Crystal  Case  Theory  Remark  ⁶⁷Zn NMR quadrupolar coupling parameter C_Q [MHz]
a-In-Zn-O (cation ratio In:Zn = 1:5)  Zn atom (bonded to 5 O; 2.63 Å from the defect) at interstitial H (charge -1; as H on metal; nearest metals Zn at 1.6 Å, Zn at 1.7 Å, Zn at 2.4 Å, Zn at 2.6 Å and Zn at 3.1 Å)  HSE06 on r²SCAN geometries  such values missed their lab check; a learned potential made the glass; usually not the lowest form at this charge  25.8